Computed values

Q: What does r2SCAN meta-GGA give for a (103)-oriented surface of Al1 Be1 Rh2 [P4/mmm]?
A: The surface energy is 2.56 J/m2.

Q: What does r2SCAN meta-GGA give for a (20$\bar{2}$1)-oriented surface of Ge2 O6 Tc1 [P$\bar{3}$1m]?
A: The surface energy is 1.62 J/m2.

Task: estimate the r²SCAN+rVV10 result for a (118)-oriented surface of As2 Ba2 Mn2 Te5 Zn4 [I$\bar{4}$m2] (remark: perhaps lowered by a distortion).
Answer: surface energy 0.78 J/m2

Q: What does r2SCAN meta-GGA give for a (110)-oriented surface of Fe12 Ga5 Ge1 V6 [Cmmm]?
A: The surface energy is 2.39 J/m2.

Task: estimate the r2SCAN meta-GGA result for the (01-12) surface of CoTiN2 [P3m1].
Answer: surface energy 1.55 J/m2

Task: estimate the r²SCAN+rVV10 result for a (011)-oriented surface of La1 N2 O1 Ta1 [Ima2].
Answer: surface energy 1.75 J/m2

Q: What does r2SCAN meta-GGA give for a (01$\bar{1}$2)-oriented surface of Al1 Ni4 Si3 [R3] (spin-paired calculation)?
A: The surface energy is 1.47 J/m2.

Q: What does r²SCAN+U+rVV10 give for a (21$\bar{3}$1)-oriented surface of Cu1 O4 V1 Zn1 [R3]?
A: The surface energy is 0.84 J/m2.